DFT results

At the ωB97M-V//r2SCAN+rVV10 level, the ligand transfer Cl* + HBr → Br* + HCl, which hands Br to a top Hf atom (originally bonded to 4 O and 3 Cl) on chlorinated m-HfO2(-111) with 9.2 Cl/nm² (1.31 nm² supercell) (remark: r2SCAN+rVV10 missed its lab check on barriers; a lower path may exist; includes the strain of a crowded layer) shows an activation barrier (from the adsorbed state) of 1.76 eV, a transition-state energy (relative to the separated reactants) of 1.52 eV and an overall barrier (largest rise from any state to a later one, desorption included) of 1.76 eV.
At the r2SCAN+rVV10 level, the reaction SiCl3* → SiCl2* + Cl* (decomposition of an adsorbed fragment; the group's Cl moves to a surface Ge atom that is two bonds from its site, and its Si atom bonds to a surface Ge atom that is two bonds from its site) at the two atoms of one dimer (Ge-SiCl3 and Ge-Cl) on otherwise clean Ge(001)-2×1 (2.56 nm² cell) (remark: this method missed its lab check on barriers; a state with two lone dangling bonds may have a lower, spin-polarized form; the saddle may be that of another motion) shows an activation barrier of 1.21 eV and a reverse barrier of 0.84 eV.
At the r2SCAN+rVV10 level, the etch step (*N)3Si(NH2) + HCl(g) → (*N)3SiCl + NH3(g) (HCl replacing NH2) on amorphous Si3N4 with 4.3 NH2 and 4.3 NH per nm² (at the Si that starts bonded to N at 1.73, N at 1.73, N at 1.79 and N at 1.79 Å, whose 1.73 Å bond breaks, 1.16 nm² cell) (remark: this method missed its lab check on barriers; a higher saddle may lie on the way; a proton is already shared or passed in the adsorbed state; its edge-sharing tetrahedra may be unusually reactive; one patch of a glass that a learned potential made; one site of one small amorphous model; the saddle covers only a later part of the step; the surface is metastable, as it has a lower form) shows an activation barrier (from the adsorbed state) of 1.23 eV.
According to HSE06-D3(BJ)//r2SCAN+rVV10 with a ωB97M-V cluster correction, the etch step (*Si)2(*SiH)Si(NH2) + HBr(g) → (*Si)2SiBr(NH2) + *SiH2 (HBr breaking the Si-Si dimer bond) on Si(100)-(2×1), with one NH2 and one H on each dimer, and every NH2 on the same side of the row (1.18 nm² cell) (remark: r2SCAN+rVV10 missed its lab check on barriers; a higher saddle may lie on the way; a proton is already shared or passed in the adsorbed state) has an activation barrier (from the adsorbed state) of 1.67 eV.
At the RPBE//r2SCAN+rVV10 level, the ligand transfer F* + SnCl4 → Cl* + SnFCl3, which hands Cl to a top Zr atom (originally bonded to 5 F and 3 O) on m-ZrO2(-111) fluorinated to 18.0 F per nm² (1.33 nm² supercell) (remark: r2SCAN+rVV10 missed its lab check on barriers; a higher saddle may lie on the way; the saddle may be that of another motion; the starting site has a lower form; the surface is metastable, as it has a lower form) shows an activation barrier (from the adsorbed state) of 1.51 eV, a transition-state energy (relative to the separated reactants) of 1.91 eV and a reverse barrier (from the adsorbed products) of -0.02 eV.
At the RPBE//r2SCAN+rVV10 level, the reaction Zn-O-H* + ZnEt2 → Zn-O-ZnEt* + C2H6 (next cycle's ligand exchange; following O-H* + ZnMe2 → O-ZnMe* + CH4 and then O-ZnMe* + H2O → O-Zn(OH)* + CH4; the grafted Zn is bonded to one O and one OH of the surface) on α-cristobalite SiO2(101) at a hydroxyl coverage of 4.9 nm⁻² (one OH per silanol Si) (cell area 1.63 nm²) (remark: r2SCAN+rVV10 missed its lab check on barriers; a barrierless path may exist; the reference surface relaxed to a lower form) shows an activation barrier (from the adsorbed state) of 0.81 eV, a transition-state energy (relative to the separated reactants) of 1.38 eV, a reverse barrier (from the adsorbed products) of 1.77 eV and an overall barrier (largest rise from any state to a later one, desorption included) of 1.38 eV.
At the r2SCAN+rVV10 level, the reaction SiH3(NiPr2) → SiH3* + NiPr2* (dissociative adsorption) on clean (10-10) surface of AlN (0.93 nm² supercell) (remark: this method missed its lab check on barriers; a barrierless path may exist; a lower path may exist) shows an activation barrier (from the adsorbed state) of 0.54 eV, a transition-state energy (relative to the separated reactants) of -1.09 eV, a reverse barrier of 1.15 eV and an overall barrier (largest rise from any state to a later one) of 0.54 eV.
According to HSE06-D3(BJ)//r2SCAN+rVV10, the etch step F2(g) → F (on a further Ge) + F (on a further Si), with the surface's Ge-Si parted (the first reaction of F2 near the Si-Ge back bond of (*Ge)SiF3; once the site has reacted with 2 F2) on Si0.5Ge0.5(100)-(2×1), with one F on each dimer atom (near the site: one Ge atom starts bonded to Si at 2.36, Ge at 2.43, Ge at 2.44, Ge at 2.45 Å, 1.22 nm² cell) (remark: r2SCAN+rVV10 missed its lab check on barriers; another bond may react more easily; one random arrangement of the alloy; the saddle may be that of another motion) has an activation barrier (from the adsorbed state) of 0.11 eV, a transition-state energy (relative to the separated reactants) of 0.06 eV, a reverse barrier of 7.42 eV and an overall barrier (largest rise from any state to a later one) of 0.11 eV.
At the r2SCAN+rVV10 level, the etch step *SnF + *O + HF(g) + H2O(g) → *SnF-F + *O-H + H2O(g), where F is shared with Sn and Sn (HF splitting its H-F bond over SnF and O, with H2O as the proton's relay) on surface-fluorinated rutile SnO2(110) with F coverages of 4.7 nm⁻² (terminal) and 4.7 nm⁻² (bridging) (1.29 nm² supercell) (remark: not checked against measurements; a barrierless path may exist; a higher saddle may lie on the way; sensitive to the slab's thickness; the products lie above the transition state; the saddle covers only a later part of the step) shows an activation barrier (from the start of the path) of 0.17 eV and a transition-state energy (relative to the separated reactants) of -1.15 eV.
According to r2SCAN+rVV10, the reaction Mg(C5H5)2(g) → MgC5H5* + C5H5* (dissociative adsorption; MgC5H5 goes to the Ga atom and C5H5 to the N atom) at two top atoms that face each other across a trough (bare Ga and bare N) on bare GaN(11-20) (1.14 nm² supercell) (remark: this method missed its lab check on barriers; a higher saddle may lie on the way; a lower path may exist; crowded by its periodic images; one fragment hasn't reached its own site; the saddle covers only a later part of the step) has an activation barrier (from the adsorbed state) of 2.88 eV, a transition-state energy (relative to the separated reactants) of 1.00 eV and an overall barrier (largest rise from any state to a later one) of 2.88 eV.
According to HSE06-D3(BJ)//r2SCAN+rVV10, the reaction GaCH3(g) + H* → GaH(CH3)* (insertion in a surface bond) at a surface Sn atom next to Ge on H-covered Ge(001)-2×1 (2.56 nm² cell) (remark: not checked against measurements) has an activation barrier (from the adsorbed state) of 0.43 eV, a transition-state energy (relative to the separated reactants) of -0.15 eV and a reverse barrier of 1.52 eV.
According to HSE06-D3(BJ)//r2SCAN+rVV10, the reaction NH3(g) → NH2* + H* (dissociative adsorption; NH2 goes to the In adatom and H to the N rest atom) at an adatom and the nearest rest atom (bare In and bare N) on clean (2×2)-reconstructed InN(000-1) with indium adatoms (1.30 nm² supercell) (remark: r2SCAN+rVV10 missed its lab check on barriers) has an activation barrier (from the adsorbed state) of 0.17 eV, a transition-state energy (relative to the separated reactants) of -1.03 eV and a reverse barrier of 1.63 eV.
According to r2SCAN+rVV10, the reaction Ti-O + CH3OH → Ti-OCH3 + H-O of one molecule with one Ti-O bond in a-TiO2 (a single 1.93 Å bond, picked for its low product energy, between the attacked Ti (bound to 5 O) and the leaving O (bound to 2 Ti, bond angle 155°)) (remark: barely checked against measurements; a learned potential made the glass; other bonds change too; probably about 0.2 eV too low, to judge by coupled cluster on molecules; the search is unsure in glasses with a metal; the attacked bond doesn't fully break) has an activation barrier (from the molecule's lowest state beside the bond) of 1.35 eV.
According to rev-vdW-DF2//r2SCAN+rVV10, the reaction F* + SiMe3* → SiMe3F (ligand's removal by a reducing agent's fragment; following SiMe3F → SiMe3* + F*; the grafted Si is bonded to three Co of the surface) on bare Co(0001) surface (0.84 nm² supercell) (remark: not checked against measurements; a lower path may exist) has an activation barrier of 0.93 eV.
At the RPBE//r2SCAN+rVV10 level, the reaction H2(g) + CH3* → H* + CH4(g) (exchange with a surface group; the molecule's H atom bonds to the surface group's C atom, and the rest of the molecule stays on the surface) at a surface Al atom on otherwise clean AlAs(110) (a neighbouring As bears H, 1.36 nm² cell) (remark: not checked against measurements) shows an activation barrier (from the adsorbed state) of 1.24 eV, a transition-state energy (relative to the separated reactants) of 1.30 eV, a reverse barrier (from the adsorbed products) of 1.23 eV and an overall barrier (largest rise from any state to a later one, desorption included) of 1.30 eV.
At the r2SCAN+rVV10 level, the ligand transfer F* + Zn(CH3)2 → CH3* + ZnF(CH3), which hands CH3 to a top Al atom (originally bonded to 5 F) on α-AlF3(01-12) at its fivefold site (1.92 nm² cell) (remark: this method missed its lab check on barriers; no saddle was found) shows an activation barrier (from the adsorbed state) of 2.87 eV.
According to HSE06-D3(BJ)//r2SCAN+rVV10, the reaction SiCl3CH3(g) → SiCl2CH3* + Cl* (dissociative adsorption) at the two atoms of one dimer (bare Si and bare Si) on otherwise H-covered 3C-SiC(001)-2×1 (1.52 nm² cell) (remark: r2SCAN+rVV10 missed its lab check on barriers) has an activation barrier (from the adsorbed state) of 0.12 eV, a transition-state energy (relative to the separated reactants) of -0.67 eV, a reverse barrier of 2.56 eV and an overall barrier (largest rise from any state to a later one) of 0.12 eV.
According to HSE06-D3(BJ)//r2SCAN+rVV10, the reaction O-In(acac)2* + H2O → O-In(OH)(acac)* + Hacac (co-reactant's ligand exchange; following O-H* + In(acac)3 → O-In(acac)2* + Hacac; the grafted In is bonded to two O of the surface) on amorphous InGaZnO4 with a surface OH concentration of 6.9 per nm² (1.16 nm² supercell) (remark: r2SCAN+rVV10 missed its lab check on barriers; a higher saddle may lie on the way; one patch of a glass that a learned potential made) has an activation barrier (largest rise from a minimum to a saddle) of 1.07 eV.
According to HSE06-D3(BJ)//r2SCAN+rVV10, the reaction O-H* + AlCl3 → O-AlCl2* + HCl (first ligand exchange) on α-Al2O3(0001), chlorinated, with terminal Cl and bridging OH coverages of 5.1 and 5.1 nm⁻² (cell area 1.37 nm²) (remark: r2SCAN+rVV10 missed its lab check on barriers; a higher saddle may lie on the way) has an activation barrier (from the adsorbed state) of 1.64 eV, a transition-state energy (relative to the separated reactants) of 0.79 eV, a reverse barrier (from the adsorbed products) of 1.31 eV and an overall barrier (largest rise from any state to a later one, desorption included) of 1.64 eV.
According to rev-vdW-DF2//r2SCAN+rVV10, the reaction ZnEt2 → ZnEt* + Et* (dissociative adsorption) on bare Ti(0001) (1.19 nm² cell) (remark: r2SCAN+rVV10 missed its lab check on barriers; its electronic state is in doubt; may bind too weakly, as it quenches the slab's magnetism in r2SCAN+rVV10; r2SCAN+rVV10's magnetism here may be an artefact) has an activation barrier (from the adsorbed state) of 0.61 eV.
At the rev-vdW-DF2//r2SCAN+rVV10 level, the ligand transfer F* + HBr → Br* + HF, which hands Br to a top In atom (originally bonded to 6 F) on InF3(01-12) surface (1.17 nm² supercell) (remark: r2SCAN+rVV10 missed its lab check on barriers) shows an activation barrier (from the adsorbed state) of 0.09 eV, a transition-state energy (relative to the separated reactants) of -0.23 eV and a reverse barrier (from the adsorbed products) of 0.83 eV.
At the ωB97M-V//r2SCAN+rVV10 level, the reaction O-H* + SiH3(NiPr2) → O-SiH3* + HNiPr2 (first ligand exchange) on hydroxylated hexagonal La2O3(0001), with 10.0 OH per nm² (1.20 nm² cell) (remark: r2SCAN+rVV10 missed its lab check on barriers; a higher saddle may lie on the way) shows an activation barrier (from the adsorbed state) of 0.29 eV, a transition-state energy (relative to the separated reactants) of -0.48 eV, a reverse barrier (from the adsorbed products) of 1.08 eV and an overall barrier (largest rise from any state to a later one, desorption included) of 0.43 eV.
According to r2SCAN+rVV10, the etch step (*NH)(*O)SiF2 + HF(g) + NH3(g) → (*NH)SiF3 + *OH + NH3(g) (HF breaking the Si-O back bond, with NH3 as the proton's relay; once the site has reacted with 1 HF) on NH2/OH/NH-terminated a-Si2N2O (1.7, 3.4 and 3.4 groups/nm², respectively) (at the Si initially bonded to F at 1.58 and 1.60 Å, O at 1.62 Å and N at 1.68 Å, breaking its 1.62 Å bond, 1.18 nm² cell) (remark: this method missed its lab check on barriers; a higher saddle may lie on the way; a proton is already shared or passed in the adsorbed state; its edge-sharing tetrahedra may be unusually reactive; one patch of a glass that a learned potential made; one site of one small amorphous model; the surface is metastable, as it has a lower form) has an activation barrier (from the adsorbed state) of 1.63 eV.
According to rev-vdW-DF2 on r2SCAN+rVV10 geometries, the reaction W-O + HCl → W-Cl + H-O of one molecule with one W-O bond in amorphous WO3 (at the bond with the lowest transition state found) (remark: barely checked against measurements; a learned potential made the glass; its cells are open ones, with large voids; probably about 0.2 eV too low, to judge by coupled cluster on molecules; the search is unsure in glasses with a metal; the molecule may have easier ways to react; the attacked bond doesn't fully break) has an activation barrier (from the molecule's lowest state beside the bond) of 0.22 eV.
At the r2SCAN+rVV10 level, the reaction SiH3* → SiH2* + H* (further dissociation; following SiH4 → SiH3* + H*; the grafted Si is bonded to one Pt of the surface) on bare Pt(111) surface (1.07 nm² supercell) (remark: not checked against measurements; no saddle was found) shows an activation barrier (from the start of the path) of 0.00 eV.
According to RPBE//r2SCAN+rVV10, the ligand transfer F* + SnCl4 → Cl* + SnFCl3, which hands Cl to a top Li atom (originally bonded to 5 F) on LiF(100) surface (1.18 nm² supercell) (remark: r2SCAN+rVV10 missed its lab check on barriers; no saddle was found) has an activation barrier (from the adsorbed state) of 0.34 eV and an overall barrier (largest rise from any state to a later one, desorption included) of 0.75 eV.